Simulation summary

| Formula | Case | Theory | Remark | Result |
|---|---|---|---|---|
| monoclinic P21/c ZrO₂ doped with 6.25% Ce on the cation sites | epitaxially strained to the (111) plane of the polar phase at +2% biaxial strain, in its own lowest-energy orientation, single Zr₃₀Ce₂O₆₄ SQS | r²SCAN+rVV10 | - | average effective coordination number of Ce 6.6; average bond distance of Ce to its bonded neighbors 2.254 Å; average effective coordination number of Zr 6.7; average bond distance of Zr to its bonded neighbors 2.144 Å; average effective coordination number of O 3.4; average bond distance of O to its bonded neighbors 2.146 Å |
| monoclinic P21/c HfO₂ doped with 6.25% Ce on the cation sites | epitaxially strained to the (111) plane of the polar phase at +1% biaxial strain, in its own lowest-energy orientation, single Hf₃₀Ce₂O₆₄ SQS | r²SCAN+rVV10 | the monoclinic phase is strongly distorted | average effective coordination number of Ce 6.3; average bond distance of Ce to its bonded neighbors 2.262 Å; average effective coordination number of Hf 6.1; average bond distance of Hf to its bonded neighbors 2.112 Å; average effective coordination number of O 3.1; average bond distance of O to its bonded neighbors 2.121 Å |